Calculated properties

We ran DFT (r2SCAN) on CdF6Hf in P3 (remark: doubtful: it includes the strain energy of another functional's geometry) and found that its energy per atom referenced to the R-3 atomic arrangement is 74.26 meV atom⁻¹.

When strontium nickelate (SrNiO3) in P6_3mc (-2.25% biaxial strain in the (11-20) plane) is calculated with PET-OMat-S (machine-learned potential), the volume is 12 Å³/atom.

When Br3RbTa in P6_3/mmc is calculated with PET-OMat-S (machine-learned potential), the lowest ω_opt(Γ) (< 0 if imaginary) is -132.9 cm-1.

When Tl2MnSiTe4 in I-42m is calculated with HISS, the electron band mass is 0.40 m0.

We ran DFT (LDA) on BiMg2O6Y in R3 and found that its electron band mass is 0.48 m0.

When C11H15CuCl2N2O2 in P1 (at 4 GPa) is calculated with PET-MAD-S 1.6+D3(BJ) (machine-learned potential) (remark: without LO-TO splitting), the highest Γ-point phonon frequency is 3466 cm-1.

We ran DFT (PBEsol) on HfVMo2N4 in P3m1 (+1% biaxial strain in the (0001) plane) and found that its elastic strain energy is 3.636 meV atom⁻¹ and its ⟨σ_∥⟩ (tension positive) is 5.884 GPa.

When GeO4Ti in Cmmm is calculated with DFT (r2SCAN), the electron band mass is 0.61 m0.

When beryllium telluride (BeTe) in F-43m (+1.6% biaxial strain in the (111) plane, other dimensions held) is calculated with LDA+SOC, the harmonic mean of the directional hole effective masses is 0.262 m0.

We ran PET-OMat-S (machine-learned potential) on CoHfPd in I4mm and found that its single-crystal elastic constant C44 is 50.34 GPa, its ν_H is 0.371, its longitudinal wave speed c_L in a polycrystal is 4.029 km/s, its transverse elastic wave velocity in the polycrystal is 1.823 km/s and its Debye temperature Θ_D from the average sound velocity is 244.2 K.

When Pt2SSe5Sn in P3m1 (-3.6% biaxial strain in the (0001) plane, other dimensions held) is calculated with r2SCAN-L (remark: doubtful), the calculated band gap is 0.5 eV.

We ran MVS on Pd3Cu3Au2 in Cmmm (+2% biaxial strain in the (001) plane, other dimensions held) and found that its calculated band gap is 0.0 eV.

When PtSn2Te6 in P-3m1 is calculated with hybrid DFT (HSE06), the calculated band gap is 0.0 eV.

We ran SevenNet-0 (machine-learned potential) on As3Ti5 in P6_3/mcm and found that its E_form is -0.9 eV/atom.

We ran hybrid DFT (HSE06) on ordered Cs2CaCl2I0.5Br1.5 in Amm2 (+1% uniaxial strain along [010], other dimensions held) and found that its avg. NN distance r_NN is 3.086 Å, its distance from chlorine to the closest atom in its first coordination shell is 2.739 Å and its longest Cl bond length in the first coordination shell is 2.748 Å.

We ran DFT (LDA) on O5P2Sr2 in Immm (remark: doubtful: the gap is so narrow that the bands may be inverted) and found that its electron band mass is 1.49 m0.

When Al4Cu2Nb3 in C2/m is calculated with DFT (PBEsol), the N(E) within ~0.2 eV of E_F is 0.589 states/eV per atom.

When CsF6HgSc in P312 is calculated with hybrid DFT (HSE06) (remark: doubtful: it includes the strain energy of another functional's geometry), the E_form is -3.0 eV/atom.

When Pb5Se7Sn2 in Immm (Immm order with 29% unlike pairs) is calculated with DFT (PBEsol), the relative energy vs. the Immm ordering with 43% heteroatomic pairs is -0.051 meV atom⁻¹.

We ran rVV10 on carbon dioxide (CO2) in Pbcn (at 1.5 GPa) and found that its electron band mass is 0.73 m0.

We ran PET-MAD-S 1.6 (machine-learned potential) on Au2Rh6Ta in Immm and found that its volume is 15 Å³/atom.

We ran AM05 on ordered MgS0.5Se0.25Te0.25 in P3m1 and found that its calculated band gap is 1.5 eV.

We ran MGGAC on ordered In0.5Al0.5P0.5As0.5 in P3m1 (-3% uniaxial strain along [1-100]) and found that its harmonic mean of the directional hole effective masses is 0.323 m0.

We ran DFT (r2SCAN) on AgNiRh5 in R3m and found that its theoretical density is 11.69 g/cc, its avg. NN distance r_NN is 2.637 Å, its length of lattice vector a is 2.694 Å, its lattice parameter c is 46.15 Å and its average of the 12 shortest interatomic distances from the Rh site is 2.691 Å.